{"compound": "O interstitial at the ZrSi₂/Si interface with ZrSi₂(010) ∥ Si(001)", "system": "2D concentration of 1.69×10¹⁴ atoms per cm²", "method": "HSE06", "remark": "the contact is strongly strained; an idealized interface; the same calculation in r2SCAN failed its lab check", "energy of an interstitial in bulk Si relative to the main interface site [eV]": 0.17, "E_rel of the interface interstitial vs. the main interface site [eV]": 0.00, "interstitial site energy in the bulk-like region of ZrSi₂, referenced to the main interfacial site [eV]": 1.00}
{"compound": "Al in place of Si at the interface of Sc3Si5(11-20) on Si(001)", "system": "1.12×10¹⁴ per cm²", "method": "r2SCAN", "remark": "a nearly equal site gives another shift; an idealized interface; this method failed its lab check", "relative energy (Si site in bulk-like Sc₃Si₅ vs. main interface site) [eV]": -0.16}
{"compound": "Bi_Si substitutional impurity at the NiSi(100)∥Si(111) interface", "system": "2D concentration of 1.3×10¹⁴ atoms per cm²", "method": "HSE06", "remark": "the contact is strongly strained; an idealized interface; the same calculation in r2SCAN failed its lab check", "ΔE vs. main interface site (Si site, Si interior) [eV]": 0.93, "energy at the substitutional site in the third Si atomic layer relative to the main interface site [eV]": 0.39, "energy difference ΔE for Si-site substitution in the first Si atomic layer, measured from the main interface site [eV]": 0.00, "relative energy (Si site in bulk-like NiSi vs. main interface site) [eV]": 1.40}
{"compound": "interstitial sodium at an abrupt SiO₂/Si(110) interface", "system": "2D concentration of 1.59×10¹⁴ atoms per cm²", "method": "HSE06", "remark": "energies inside the insulator are largely the cost of charging the slab; a lone dopant may differ; an idealized interface; this method failed its lab check", "energy of an interstitial in bulk Si relative to the main interface site [eV]": 2.46, "E_rel of the interface interstitial vs. the main interface site [eV]": -0.01, "site preference energy for O substitution in the interface, measured from the main interface site [eV]": -0.04}
{"compound": "C_Ge substitutional impurity at the TiGe₂(010)∥Ge(001) interface", "system": "2D concentration of 1.24×10¹⁴ atoms per cm²", "method": "HSE06", "remark": "another sort of site lies lower; the contact is strongly strained; an idealized interface; the same calculation in r2SCAN failed its lab check", "ΔE vs. main interface site (Ge site, Ge interior) [eV]": 1.92, "energy at the substitutional site in the third Ge atomic layer relative to the main interface site [eV]": 1.23, "energy on the Ge site in the first atomic layer of TiGe₂ relative to the main interface site [eV]": 0.00, "relative energy (Ge site in bulk-like TiGe₂ vs. main interface site) [eV]": 2.98}
{"compound": "Se_Si substitutional impurity at the ScSi(010)∥Si(001) interface", "system": "2D concentration of 1.69×10¹⁴ atoms per cm²", "method": "r2SCAN", "remark": "a lone dopant may differ; an idealized interface; this method failed its lab check", "ΔE vs. main interface site (Si site, Si interior) [eV]": 3.31, "substitutional impurity energy in the seventh atomic plane of silicon, referenced to the principal interface site [eV]": 3.32, "energy at the substitutional site in the third Si atomic layer relative to the main interface site [eV]": 3.04, "energy difference ΔE for Si-site substitution in the first Si atomic layer, measured from the main interface site [eV]": 0.00, "relative energy (Si site in bulk-like ScSi vs. main interface site) [eV]": 1.20}
{"compound": "interfacial sulfur impurity on silicon lattice sites, PtSi(001) on Si(001)", "system": "2D concentration of 0.84×10¹⁴ atoms per cm²", "method": "r2SCAN", "remark": "another sort of site lies lower; an idealized interface; this method failed its lab check", "ΔE vs. main interface site (Si site, Si interior) [eV]": 2.09, "substitutional impurity energy in the seventh atomic plane of silicon, referenced to the principal interface site [eV]": 1.90, "energy at the substitutional site in the third Si atomic layer relative to the main interface site [eV]": 0.57, "site energy when replacing a host atom in the second silicon atomic layer, with the main interface site taken as zero [eV]": 0.26, "energy difference ΔE for Si-site substitution in the first Si atomic layer, measured from the main interface site [eV]": 0.00, "E_rel of the interface interstitial vs. the main interface site [eV]": -0.51}
{"compound": "cobalt impurity on the Ti site at the C49 TiSi₂(010)/Si₀.₅Ge₀.₅(001) interface", "system": "2D concentration of 1.62×10¹⁴ atoms per cm²", "method": "HSE06", "remark": "another sort of site lies lower; an idealized interface; the same calculation in r2SCAN failed its lab check", "substitutional impurity energy on the Ti site in the second atomic layer of C49-TiSi₂, relative to the main interface site [eV]": 0.00, "−E_seg for a dopant on the Ti site in bulk C49-TiSi₂, with E_seg = E(main interface site) − E(bulk) [eV]": 1.65}
{"compound": "B_Si substitutional defect at the Si(111)-SiO₂ interface, abrupt-interface model", "system": "2D concentration of 1.95×10¹⁴ atoms per cm²", "method": "r2SCAN", "remark": "energies inside the insulator are largely the cost of charging the slab; an idealized interface; this method failed its lab check", "ΔE vs. main interface site (Si site, Si interior) [eV]": 0.43, "relative energy ΔE (Si site, Si atomic layer 6, main interface site = 0) [eV]": 0.38, "energy at the substitutional site in the third Si atomic layer relative to the main interface site [eV]": 0.23, "site energy when replacing a host atom in the second silicon atomic layer, with the main interface site taken as zero [eV]": 0.00, "energy difference ΔE for Si-site substitution in the first Si atomic layer, measured from the main interface site [eV]": 0.82, "interstitial site energy in the bulk-like region of SiO₂, referenced to the main interfacial site [eV]": 3.12}
{"compound": "Fe interstitial at the graded Si(110)/SiO₂ interface", "system": "2D concentration of 1.59×10¹⁴ atoms per cm²", "method": "HSE06", "remark": "energies inside the insulator are largely the cost of charging the slab; an idealized interface; this method failed its lab check", "energy of an interstitial in bulk Si relative to the main interface site [eV]": -0.01, "E_rel of the interface interstitial vs. the main interface site [eV]": 0.00}
{"compound": "Al₀.₂₅Ga₀.₇₅As/GaAs(001) heterostructure with an interfacial As atom replaced by S", "system": "2D concentration of 1.56×10¹⁴ atoms per cm²", "method": "HSE06", "relative energy (As site in bulk-like GaAs vs. main interface site) [eV]": 0.08, "energy difference ΔE (As site in the 2nd GaAs atomic plane minus main interfacial site) [eV]": 0.09, "energy on the As site in the first atomic layer of Al₀.₂₅Ga₀.₇₅As relative to the main interface site [eV]": 0.00, "relative energy (As site in bulk-like Al₀.₂₅Ga₀.₇₅As vs. main interface site) [eV]": 0.00}
{"compound": "H_i at the SiO₂/Si₀.₅Ge₀.₅(001) heterointerface", "system": "2D concentration of 1.62×10¹⁴ atoms per cm²", "method": "HSE06", "remark": "another sort of site lies lower; a nearly equal site gives another shift; energies inside the oxide are probably several eV too high; an idealized interface; this method failed its lab check", "interstitial site energy in the bulk-like region of Si₀.₅Ge₀.₅, referenced to the main interfacial site [eV]": 0.36, "E_rel of the interface interstitial vs. the main interface site [eV]": 0.00, "site preference energy for O substitution in the interface, measured from the main interface site [eV]": -0.49, "interstitial site energy in the bulk-like region of SiO₂, referenced to the main interfacial site [eV]": 0.88}
{"compound": "O in place of N at the interface of Pd(001) on GaN(0001)", "system": "1.42×10¹⁴ per cm²", "method": "HSE06", "remark": "a lone dopant may differ; an idealized interface; the same calculation in r2SCAN failed its lab check on Si and Ge", "relative energy (N site in bulk-like GaN vs. main interface site) [eV]": 1.77, "energy to move the impurity from the main interface site to the N site in the fourth atomic layer of GaN [eV]": 0.69, "energy difference ΔE (N site in the 2nd GaN atomic plane minus main interfacial site) [eV]": 0.00}
{"compound": "S in place of Ge or Si at the interface of Si0.5Ge0.5 on Ge(001)", "system": "1.55×10¹⁴ per cm²", "method": "r2SCAN", "remark": "the alloy is an ordered stand-in", "ΔE vs. main interface site (Ge site, Ge interior) [eV]": 0.26, "relative energy ΔE (Ge site, Ge atomic layer 6, main interface site = 0) [eV]": 0.26, "energy at the substitutional site in the third Ge atomic layer relative to the main interface site [eV]": 0.25, "energy difference ΔE for Ge-site substitution in the first Ge atomic layer, measured from the main interface site [eV]": 0.17, "E_rel of the interface interstitial vs. the main interface site [eV]": -0.01, "energy on the Ge site in the first atomic layer of Si₀.₅Ge₀.₅ relative to the main interface site [eV]": 0.03}
{"compound": "Al_Si substitutional impurity at the Y₃Si₅(0001)∥Si(111) interface", "system": "2D concentration of 1.3×10¹⁴ atoms per cm²", "method": "HSE06", "remark": "an idealized interface; the same calculation in r2SCAN failed its lab check", "ΔE vs. main interface site (Si site, Si interior) [eV]": 1.08, "energy at the substitutional site in the third Si atomic layer relative to the main interface site [eV]": 0.46, "site energy when replacing a host atom in the second silicon atomic layer, with the main interface site taken as zero [eV]": 0.00, "energy difference ΔE (Si site in the 2nd Y₃Si₅ atomic plane minus main interfacial site) [eV]": 0.11, "relative energy (Si site in bulk-like Y₃Si₅ vs. main interface site) [eV]": -0.04}
{"compound": "Mg substituting for Ga at the Pt(311)/GaN(10-10) interface", "system": "2D concentration of 2.02×10¹⁴ atoms per cm²", "method": "HSE06", "remark": "an idealized interface; the same calculation in r2SCAN failed its lab check on Si and Ge", "relative energy (Ga site in bulk-like GaN vs. main interface site) [eV]": 1.76, "energy relative to the main interface site (Ga site, third atomic layer of GaN) [eV]": 0.97, "energy on the Ga site in the first atomic layer of GaN relative to the main interface site [eV]": 0.00}
{"compound": "O interstitial at the TiSi/Si interface with TiSi(101) ∥ Si(001)", "system": "2D concentration of 1.69×10¹⁴ atoms per cm²", "method": "HSE06", "remark": "another sort of site lies lower; an idealized interface; the same calculation in r2SCAN failed its lab check", "energy of an interstitial in bulk Si relative to the main interface site [eV]": 0.28, "E_rel of the interface interstitial vs. the main interface site [eV]": 0.00, "interstitial site energy in the bulk-like region of TiSi, referenced to the main interfacial site [eV]": 1.22}
{"compound": "N_Si substitutional impurity at the NiSi(010)∥Si(001) interface", "system": "2D concentration of 1.69×10¹⁴ atoms per cm²", "method": "r2SCAN", "remark": "another sort of site lies lower; a nearly equal site gives another shift; a lone dopant may differ; an idealized interface; this method failed its lab check", "ΔE vs. main interface site (Si site, Si interior) [eV]": 1.93, "energy of an interstitial in bulk Si relative to the main interface site [eV]": 1.72, "substitutional impurity energy in the seventh atomic plane of silicon, referenced to the principal interface site [eV]": 1.90, "energy at the substitutional site in the third Si atomic layer relative to the main interface site [eV]": 1.42, "energy difference ΔE for Si-site substitution in the first Si atomic layer, measured from the main interface site [eV]": 0.02, "E_rel of the interface interstitial vs. the main interface site [eV]": -0.34}
{"compound": "F as an interstitial at the interface of SiO2 on Si(001), rough model", "system": "1.69×10¹⁴ per cm²", "method": "r2SCAN", "remark": "another sort of site lies lower; energies inside the insulator are largely the cost of charging the slab; a lone dopant may differ; an idealized interface; this method failed its lab check", "energy of an interstitial in bulk Si relative to the main interface site [eV]": 1.75, "E_rel of the interface interstitial vs. the main interface site [eV]": 0.00, "site preference energy for O substitution in the interface, measured from the main interface site [eV]": -0.16, "interstitial site energy in the bulk-like region of SiO₂, referenced to the main interfacial site [eV]": 2.65, "relative energy (O site in bulk-like SiO₂ vs. main interface site) [eV]": 1.15}
{"compound": "Al in place of Si at the interface of CoSi2(110) on Si(110)", "system": "1.59×10¹⁴ per cm²", "method": "r2SCAN", "remark": "the contact is strongly strained; an idealized interface; this method failed its lab check", "relative energy (Si site in bulk-like CoSi₂ vs. main interface site) [eV]": 0.32}
{"compound": "Cl interstitial at the NiSi/Si interface with NiSi(212) ∥ Si(001)", "system": "2D concentration of 1.69×10¹⁴ atoms per cm²", "method": "HSE06", "remark": "another sort of site lies lower; the contact is strongly strained; an idealized interface; the same calculation in r2SCAN failed its lab check", "energy of an interstitial in bulk Si relative to the main interface site [eV]": 2.14, "E_rel of the interface interstitial vs. the main interface site [eV]": 0.00, "interstitial site energy in the bulk-like region of NiSi, referenced to the main interfacial site [eV]": 4.22}
{"compound": "Br_i at the GaAs/Ge(110) heterointerface", "system": "2D concentration of 1.46×10¹⁴ atoms per cm²", "method": "r2SCAN", "remark": "another sort of site lies lower", "ΔE vs. main interface site (Ge site, Ge interior) [eV]": 0.28, "energy of an interstitial in bulk Ge relative to the main interface site [eV]": 0.33, "energy difference ΔE for Ge-site substitution in the first Ge atomic layer, measured from the main interface site [eV]": -0.22, "E_rel of the interface interstitial vs. the main interface site [eV]": 0.00}
{"compound": "Se_Ge substitutional impurity at the NiGe(101)∥Ge(111) interface", "system": "2D concentration of 1.79×10¹⁴ atoms per cm²", "method": "r2SCAN", "remark": "an idealized interface; this method failed its lab check", "relative energy (Ge site in bulk-like NiGe vs. main interface site) [eV]": 1.46}
{"compound": "Sb_Si substitutional defect at the Si(001)-SiO₂ interface, abrupt-interface model", "system": "2D concentration of 1.69×10¹⁴ atoms per cm²", "method": "r2SCAN", "remark": "a nearly equal site gives another shift; energies inside the oxide are probably several eV too high; an idealized interface; this method failed its lab check", "relative energy (O site in bulk-like SiO₂ vs. main interface site) [eV]": 1.11}
{"compound": "F as an interstitial at the interface of Ge on Si(111)", "system": "1.95×10¹⁴ per cm²", "method": "HSE06", "remark": "another sort of site lies lower", "energy of an interstitial in bulk Si relative to the main interface site [eV]": -0.11, "E_rel of the interface interstitial vs. the main interface site [eV]": -0.07, "energy difference ΔE for Ge-site substitution in the first Ge atomic layer, measured from the main interface site [eV]": -0.26, "energy of an interstitial in bulk Ge relative to the main interface site [eV]": 0.04}
{"compound": "Ge_Si substitutional impurity at the ZrSi₂(010)∥Si(001) interface", "system": "2D concentration of 1.69×10¹⁴ atoms per cm²", "method": "r2SCAN", "remark": "the contact is strongly strained; an idealized interface; this method failed its lab check", "energy relative to the main interface site (Si site, third atomic layer of ZrSi₂) [eV]": 0.06, "relative energy (Si site in bulk-like ZrSi₂ vs. main interface site) [eV]": -0.05}
{"compound": "substitutional Cd on the Al or Ga site at the Al₀.₂₅Ga₀.₇₅N/GaN(0001) heterointerface", "system": "2D concentration of 2.85×10¹⁴ atoms per cm²", "method": "HSE06", "relative energy (Ga site in bulk-like GaN vs. main interface site) [eV]": 0.02, "energy on the Ga site in the first atomic layer of GaN relative to the main interface site [eV]": 0.00, "energy difference ΔE (Ga site in the 2nd Al₀.₂₅Ga₀.₇₅N atomic plane minus main interfacial site) [eV]": 0.00, "relative energy (Ga site in bulk-like Al₀.₂₅Ga₀.₇₅N vs. main interface site) [eV]": 0.00}
{"compound": "In in place of Ge or Si at the interface of Si0.5Ge0.5 on Si(001)", "system": "1.69×10¹⁴ per cm²", "method": "r2SCAN", "remark": "the alloy is an ordered stand-in", "energy difference ΔE (Si site in the 2nd Si₀.₅Ge₀.₅ atomic plane minus main interfacial site) [eV]": 0.00, "relative energy (Ge site in bulk-like Si₀.₅Ge₀.₅ vs. main interface site) [eV]": 0.04, "relative energy (Si site in bulk-like Si₀.₅Ge₀.₅ vs. main interface site) [eV]": -0.05}
{"compound": "N replacing Ge or Si at the interface between Ge and the Si(111) substrate", "system": "2D concentration of 1.95×10¹⁴ atoms per cm²", "method": "r2SCAN", "remark": "another sort of site lies lower", "energy difference ΔE for Ge-site substitution in the first Ge atomic layer, measured from the main interface site [eV]": 0.25, "ΔE vs. main interface site (Ge site, Ge interior) [eV]": 0.58}
{"compound": "Cl as an interstitial at the interface of Al0.25Ga0.75N on GaN(0001)", "system": "2.85×10¹⁴ per cm²", "method": "r2SCAN", "remark": "a nearly equal site gives another shift", "interstitial site energy in the bulk-like region of GaN, referenced to the main interfacial site [eV]": 0.07, "E_rel of the interface interstitial vs. the main interface site [eV]": 0.00, "interstitial site energy in the bulk-like region of Al₀.₂₅Ga₀.₇₅N, referenced to the main interfacial site [eV]": 0.09}
{"compound": "Sb_Si substitutional impurity at the WSi₂(110)∥Si(111) interface", "system": "2D concentration of 1.95×10¹⁴ atoms per cm²", "method": "HSE06", "remark": "a nearly equal site gives another shift; the contact is strongly strained; an idealized interface; the same calculation in r2SCAN failed its lab check", "ΔE vs. main interface site (Si site, Si interior) [eV]": 0.71, "energy at the substitutional site in the third Si atomic layer relative to the main interface site [eV]": 0.29, "site energy when replacing a host atom in the second silicon atomic layer, with the main interface site taken as zero [eV]": 0.00, "energy difference ΔE for Si-site substitution in the first Si atomic layer, measured from the main interface site [eV]": 0.14, "relative energy (Si site in bulk-like WSi₂ vs. main interface site) [eV]": 2.67}
{"compound": "Na_i at the Si₀.₅Ge₀.₅/Si(111) heterointerface", "system": "2D concentration of 1.95×10¹⁴ atoms per cm²", "method": "r2SCAN", "remark": "the alloy is an ordered stand-in", "energy of an interstitial in bulk Si relative to the main interface site [eV]": 0.24, "E_rel of the interface interstitial vs. the main interface site [eV]": 0.00, "interstitial site energy in the bulk-like region of Si₀.₅Ge₀.₅, referenced to the main interfacial site [eV]": 0.02}